Compound  Symmetry  Case  Theory  Result
Ni5Te8  C2/m  -  PET-OMat-S (machine-learned potential)  enthalpy of formation -0.22 eV/atom
Pd5ZnBi  P4/mmm  -  r2SCAN  reflectance at 589 nm 65.17 %; refractive index n (λ = 589 nm) 2.592; k at 589 nm 4.107; refractive index n (λ = 193 nm) 1.172; k at 193 nm 1.620
PbMgSn2Te4  Cmmm  -  MACE-MPA-0 (machine-learned potential)  G_Hill 20.05 GPa; Young's modulus E in the Hill approximation 51.08 GPa; ν_VRH 0.274; longitudinal wave velocity of the polycrystalline aggregate 3.179 km s⁻¹; speed of sound (shear waves, polycrystal) 1.774 km s⁻¹; elastic-constant Debye temperature T_D 185.4 K
In2Ga7  P-31m  -  r2SCAN  enthalpy of formation 0.11 eV/atom
Nb3GaC2  P6_3/mmc  -  PET-OMAD-S (machine-learned potential)  second-order elastic constant C44 135.2 GPa; ν_VRH 0.263; longitudinal wave velocity of the polycrystalline aggregate 6.487 km s⁻¹; speed of sound (shear waves, polycrystal) 3.678 km s⁻¹; elastic-constant Debye temperature T_D 515.8 K
Lu6P2SbAs3  Cm  -  PET-OMat-S (machine-learned potential)  bulk modulus K 80 GPa
FeZn3O4  Amm2  spins 120° spiral  PBEsol+U  magnetization M 0.00 μB/atom
Cs3RbNa2BiAs  P3m1  -  PBEsol  mean atomic volume 41.5 Å³/atom
CrTaN2  Cm  -  MACE-MPA-0 (machine-learned potential)  bulk modulus K 259 GPa
NbW  Cmmm  -  r2SCAN  mass per unit volume 13.71 g/cm³; average distance from each atom to its closest neighbor 2.790 Å; lattice constant a 3.219 Å; b 4.559 Å; c 4.570 Å; avg. NN distance at the W site (8 neighbors) 2.793 Å
Mn2RuGa3  P4/mmm  -  r2SCAN  mean atomic volume 14.2 Å³/atom
Li4CdN2  C2/m  +1.2% biaxial strain in the (0001) plane  MACE-MPA-0 (machine-learned potential)  mean atomic volume 11.6 Å³/atom